Computed values

6R-TaS2 (space group R3m) | r²SCAN+D3(BJ) | density of states within about 0.4 eV of the Fermi level: 0.512 states/eV per atom
Ni9InSb2 (space group P4/mmm), substitutional Ga on the In site (Ga_In), 1 in 4 | r²SCAN | density of states within about 0.4 eV of the Fermi level: 0.651 states/eV per atom
SnSiGe2 (space group P3m1), neutral Ge-site vacancy (V_Ge) (next to 1 Si and 3 Sn), 32-atom cell | PBEsol+D3(BJ) | density of states within about 0.4 eV of the Fermi level: 0.234 states/eV per atom
Sc5TiRu6 (space group Cmmm) | HSE06 | density of states within about 0.4 eV of the Fermi level: 0.499 states/eV per atom
ThCr2Si2-type NpCo2Si2, substitutional As on the Si site (As_Si), 1 in 10 | vdW-DF2 (remark: not the ground state) | density of states within about 0.4 eV of the Fermi level: 1.232 states/eV per atom | spin polarisation near the Fermi level: 48.28 % | net spin moment of the cell: 19.25 μB | largest spin moment on one atom: 3.389 μB
uranium diantimonide (USb2) (space group P4/nmm), neutral native U interstitial (U_i), 24-atom cell | BEEF-vdW | density of states within about 0.4 eV of the Fermi level: 1.767 states/eV per atom | spin polarisation near the Fermi level: 32.30 % | net spin moment of the cell: 5.024 μB | largest spin moment on one atom: 2.084 μB
Mo2SeTe3, neutral Te-site vacancy (V_Te) (site 2 of 3) in a sheet, 36-atom cell | PBEsol | density of states within about 0.4 eV of the Fermi level: 0.282 states/eV per atom
CaTi4O8 (space group R-3m) | r²SCAN | density of states within about 0.4 eV of the Fermi level: 0.533 states/eV per atom